DFT results

compound & system & method & remark & surface stress σ$_{s}$ parallel to the 5.04 Å side of the cell (+ tensile, − compressive) [N/m] & surface stress component perpendicular to the 5.04 Å axis (positive in tension) [N/m] & magnitude of the surface shear stress along the 5.04 Å cell edge [N/m] \\
\hline
a free-standing (100) film of 6 cation layers cut from polar orthorhombic (Pca21) Hf0.5Zr0.5O2 & polar axis c, Hf and Zr in alternate planes, with 1 HCl taken up on each face per 26 Å² cell & r2SCAN+rVV10 & not checked against measurements & -1.91 & -2.21 & 2.41 \\
freestanding (010)-oriented HfO$_{2}$ thin film 6 cation layers thick, cut from the ferroelectric orthorhombic Pca2_1 phase & bulk P along [001], HCl surface density of 1 per 26 Å² on each of the two faces & r2SCAN+rVV10 & not checked against measurements & -2.33 & -0.71 & 0.85 \\